DFT results

An O vacancy holding two H (charge +1; as H2; the missing O was bonded to 2 In, 1 Ga and 1 Zn; nearest metals Zn at 2.2 Å, Ga at 2.3 Å, In at 2.6 Å, In at 2.6 Å and Ga at 3.2 Å) in a-InGaZnO₄ (low density, 4.75 g/cc) was studied in LAK on r2SCAN geometries (remark: not checked against measurements; a learned potential made the glass; this form is never the stable one in HSE06), where its standard deviation of the whole ESR pattern from In, Ga and H hyperfine splittings equals 72.6 mT, its standard deviation of the whole ESR pattern from In, Ga and H hyperfine splittings (without the nucleus that adds most) equals 40.4 mT and its participation ratio of the spin (as a share of a cell of about 170 atoms) equals 0.044.
Interstitial H (Hᵢ) in α-Ge (with the pure elements as reservoirs) was studied in DFT-HSE06 (remark: an unsure finite-size correction; not checked against measurements), where its formation energy with Fermi level in mid gap equals 1.52 eV, its most stable charge with Fermi level in mid gap equals 1 e, its formation energy with Fermi level at valence band top (charge +1) equals 1.14 eV and its formation energy with Fermi level at valence band top (charge -1) equals 2.04 eV.